crystal; symmetry; system; theory; remark; result
amorphous indium-zinc oxide (1:2 In:Zn); -; "O atom (bonded to 4 Zn; 2.78 Å from the defect) at interstitial H (charge +1; as a hydroxyl; nearest metals Zn at 2.4 Å, Zn at 2.5 Å, Zn at 2.6 Å, Zn at 2.7 Å and In at 2.7 Å)"; HSE06 on r²SCAN geometries; "such values missed their lab check; a learned potential made the glass"; NQCC C_Q for ¹⁷O 4.67 MHz
aqueous Si(OH)3-SiH2SiH3; -; before any attack on the bond shown by the dash; B3LYP-D4/C-PCM; -; d(Si–Si) for the bond to the leaving group 2.338 Å
H-passivated Si(110) (initially one H per top-layer Si) with HF added at a coverage of 0.8 nm⁻²; -; recoil ejection of H from the surface, kick along the outward normal to the H atom, which has 1 H-Si bond to the surface and lies 1.14 Å below the highest atom, 1.25 nm² cell at 0 K, one trajectory after a recoil of 4.007 eV; r²SCAN molecular dynamics; -; "maximum restoring force F_max on H 2.89 eV/Å; outward normal displacement of H at peak force 1.15 Å; angle between the flight direction and the surface normal as the H comes clear 21 °; in-plane kinetic energy of H on leaving the surface 0.01 eV; slab kinetic energy as the H atom clears the surface 0.11 eV; largest displacement of any substrate atom when the hydrogen atom breaks free of the surface 0.28 Å"
amorphous gallium-zinc oxide (1:2 Ga:Zn); -; "Zn atom (with a share of the trapped electrons; neighbours O at 1.97, 2.00 and 2.03 Å; nearest metal Ga at 2.37 Å; 2.61 Å from the defect) at interstitial H (charge -1; as a hydroxyl; nearest metals Zn at 2.4 Å, Zn at 2.5 Å, Zn at 2.6 Å, Zn at 2.6 Å and Ga at 3.2 Å)"; HSE06 on r²SCAN geometries; "such values missed their lab check; a learned potential made the glass; metals trap two of the electrons, and in HSE06 such forms are almost never as stable as charge +1; includes a lasting rearrangement of the glass"; "nuclear quadrupole coupling constant C_Q of ⁶⁷Zn 16.3 MHz; EFG asymmetry parameter η 0.69"
β-gallia; C2/m; potassium substitutional on gallium (KGa), on the Ga site with 4 O neighbours at a mean 1.84 Å, net spin 4 μB at charge +2 and 3 μB at charge +1, in a metastable form at charge +1; r2SCAN meta-GGA; "the same atoms are lower as another defect; the spin is unsure; one charge would lose its carrier to a band; from an extrapolated curve; such barriers missed their lab check, and real ones can be far lower"; "electron capture barrier Eb (classical, CCD, initial charge state q = +2) 2.41 eV; ΔEb for e⁻ capture (Marcus), initial charge state +2 2.35 eV"
amorphous gallium-zinc oxide (1:1 Ga:Zn); -; "O atom (bonded to 2 Ga and 1 Zn; 2.99 Å from the defect) at interstitial H (charge +1; as a hydroxyl; nearest metals Zn at 2.4 Å, Zn at 2.4 Å, Zn at 2.4 Å, Zn at 2.7 Å and Ga at 2.7 Å)"; r2SCAN meta-GGA; "not checked against measurements; a learned potential made the glass; without the cell's charged background, about 0.2 eV higher per unit of positive charge; with the core hole its sign may differ"; "initial-state O 1s core-level shift (CLS) from the mean O binding energy in the defect-free film 0.15 eV; initial-state ΔBE(O 1s) vs. the same atom without the defect 0.01 eV"
the reaction SiH3CH2CHCH2* → SiH2CH2CHCH2* + H* on Co/Si-terminated CoSi2(110); -; -; harmonic transition-state theory on rev-vdW-DF2; "this method missed its lab check on barriers; it probably has a faster way to split; the saddle is mainly another motion than the bond's breaking"; "base-10 logarithm of the forward reaction rate constant in s⁻¹ at 200 °C 7.1; base-10 logarithm of the forward reaction rate constant in s⁻¹ at 300 °C 8.1; base-10 logarithm of the forward reaction rate constant in s⁻¹ at 400 °C 8.7; log10 of the backward rate constant in site⁻¹ s⁻¹ at 300 °C and unit coverages 1.5; log10 of the probability of reaction per surface impingement from the gas at 300 °C 0.0"
amorphous gallium-zinc oxide (2:1 Ga:Zn); -; "H atom (neighbours Ga at 1.67 Å (which has 5 O), Zn at 1.75 Å (4 O); nearest O at 2.42 and 2.44 Å) at interstitial H (charge -1; as H on metal; nearest metals Ga at 1.7 Å, Zn at 1.8 Å, Ga at 2.2 Å, Zn at 3.0 Å and Ga at 3.1 Å)"; LAK on r²SCAN geometries; "such values missed their lab check, which had only other elements; a learned potential made the glass; usually not the lowest form at this charge"; "NQCC C_Q for ²H 0.082 MHz; EFG asymmetry parameter η 0.25"
zinc-blende InP; F-43m; Be on In's site next to Sn on In's site, charge 0, Cs symmetry, local vibrational mode: the 3rd highest of 6; PBEsol at r²SCAN's lattice; -; harmonic frequency calculated in the 64-atom host supercell with one k-point 416 cm⁻¹
cubic Mg₃CdTe₄; P4̄3m; antimony substitutional on cadmium (SbCd), an ordered alloy; r²SCAN+rVV10 with HSE06 band edges; -; "zero-phonon line for hole capture in charge state 0 1.69 eV; Franck-Condon shift dFC for capture of a hole by a center of charge 0 0.78 eV; average vibrational quantum for hole capture by a center of charge 0 13 meV; Huang–Rhys factor S (lower bound, hole capture, q = 0) 59.4; classical activation energy for non-radiative capture of a hole by the defect with charge 0 0.26 eV; emission linewidth at room temperature for hole capture by the 0 charge state 0.48 eV"
ZrSSe(Se-Zr-S)/GaSe in AbbA AcB stacking, ZrSSe on top and its atoms listed from the bottom; -; sites lettered from the bottom, anions in capitals, strained to a common lattice; optB86b-vdW; not checked against measurements; ΔV (top vacuum − bottom vacuum) -102.6 mV
single interstitial Ru atom in a-As₂Se₃; -; charge 0, mean over cells' lowest sites; HSE06 on r²SCAN geometries; "not checked against measurements; a learned potential made the glass; the guest binds to a flaw of the glass in some cells"; E_sol (ref. free Ru atom) -5.91 eV